La4SiGeBr4 [P2/m]
functional: MACE-MPA-0+D3(BJ) (machine-learned potential)
formation enthalpy: -1.64 eV atom⁻¹

ordered Ga₀.₅Al₀.₅P [C2], Pb-for-Ga substitution (site 3 of 3), sublattice concentration 1/9
functional: HSE06
remark: doubtful: it includes the strain energy of another functional's geometry
energy of substitution: 2.61 eV

H₆AlO₄I [C2/c], Hg-for-Al substitution, sublattice concentration 1/4
functional: mTASK
M_tot per cell: 0.998 Bohr magnetons
maximum local spin moment: 0.207 Bohr magnetons

Cd4HgS2Se3 [P1], Cl substituting for S (next to 4 Cd), 1 in 6
functional: HSE06
calculated widest band gap in the vicinity of the Fermi level: 1.112 eV
calculated occupied-unoccupied gap: 0.000 eV

CaO₄Cl₂, free-standing 2D crystal
functional: TM
ionisation energy: 4.87 eV

Sr₂UCu₂S₅ [C2/m], (0 1 0) facet, thickness t = 7.8 Å
functional: r2SCAN
net spin moment: 0.20 μB/atom

L10 VIr [P4/mmm], Cd substituting for Ir, 1 in 16
functional: PBEsol
electronic DOS in a window of about ±0.4 eV centered on the Fermi energy: 0.960 states/eV per atom

CaLa₃In₁₂ [P4/mmm], neutral La self-interstitial, 32-site supercell
functional: r2SCAN
remark: doubtful: a label or description may not fit the structure that was computed
electronic DOS in a window of about ±0.4 eV centered on the Fermi energy: 0.474 states/eV per atom

SrCl₄ [P-1], (1 0 0) facet, thickness t = 15.3 Å
functional: MACE-MPA-0 (machine-learned potential)
surface energy per unit area: 0.08 J/m²

In₂Ga₃Al₂Sb₇ [Imm2], neutral antisite In on the Al sublattice (site 2 of 2), 28-atom cell, μ_i = μ_i(pure element)
functional: MACE-MPA-0+D3(BJ) (machine-learned potential)
E_form: 0.12 eV

MnCo6P4 [P-6m2], neutral Co vacancy (11-fold site), 33-atom cell
functional: r2SCAN+rVV10
electronic DOS in a window of about ±0.4 eV centered on the Fermi energy: 0.457 states/eV per atom
electron spin polarization in an energy window around E_F: -20.71 %
M_tot per cell: 14.76 Bohr magnetons
maximum local spin moment: 3.955 Bohr magnetons

neptunium monoxide (NpO) [Fm-3m]
functional: MS-PBEl
remark: doubtful
electronic DOS in a window of about ±0.4 eV centered on the Fermi energy: 1.881 states/eV per atom
electron spin polarization in an energy window around E_F: 73.69 %

Mg₇NiO₈ [P4/mmm], neutral Mg-site vacancy (site 1 of 4), 32-atom cell, μ_i = μ_i(pure element)
functional: PBEsol
remark: doubtful
E_form: 6.49 eV

ordered Sn₀.₂₅Si₀.₂₅Ge₀.₅ [Pmc2₁], Nb-for-Sn substitution (site 2 of 2), sublattice concentration 1/8
functional: r2SCAN
M_tot per cell: 1.001 Bohr magnetons
maximum local spin moment: 0.750 Bohr magnetons

ordered MgS₀.₂₅Te₀.₇₅ [Pmn2₁], Sb-for-Mg substitution (site 3 of 3), sublattice concentration 1/16
functional: HSE06
unit cell dimension a: 8.996 Å
lattice constant b: 7.663 Å
lattice constant c: 7.242 Å
mean dopant-site bond length (CN = 4): 3.027 Å
relative change in volume per atom: 1.994 %

La₃SnSb₂ [Immm]
functional: AM05
formation enthalpy: -1.00 eV atom⁻¹

ZrPdAs [P6₃/mmc], Ti-for-Zr substitution (site 1 of 2), sublattice concentration 1/16
functional: MS-B86bl
remark: doubtful: it includes the strain energy of another functional's geometry
energy of substitution: 1.05 eV

wurtzite InN [P63mc], Cl substituting for N, 1 in 18
functional: r2SCAN+D3(BJ)+SOC
remark: doubtful: it includes the strain energy of another functional's geometry
energy of substitution: 0.79 eV

Rb2MoO2S2 [C2/c], (001) surface, 4.2 Å film
functional: HSE06
calculated minimum direct band gap: 3.596 eV

V4Ru3Co [P4/mmm], Fe substituting for Ru (8-fold site), 1 in 12
functional: r2SCAN
unit cell dimension a: 2.975 Å
lattice constant c: 11.73 Å
mean dopant-site bond length (CN = 8): 2.543 Å
relative change in volume per atom: -0.853 %

copper zinc tin sulfide (Cu₂ZnSnS₄) [I-42m], Be-for-Zn substitution, sublattice concentration 1/4
functional: HSE06
remark: doubtful: it includes the strain energy of another functional's geometry
energy of substitution: -0.13 eV

Ir₂CuPd [F222]
functional: r2SCAN
volumetric mass density: 16.79 g/cc
avg. NN distance r_NN: 2.680 Å
avg. distance from Cu to its 12 NNs: 2.686 Å
avg. distance from Pd to its 12 NNs: 2.686 Å

Ca₂Ir₄ZnP₃ [P-4m2], neutral P-site vacancy (5-fold site), 30-site supercell
functional: PBEsol
electronic DOS in a window of about ±0.4 eV centered on the Fermi energy: 0.348 states/eV per atom

Sc₂Co₃Ga [P6₃/mmc]
functional: r2SCAN
remark: doubtful: the cells may be in different spin or electronic states, so their differences needn't come from the stated change
K_0: 154 GPa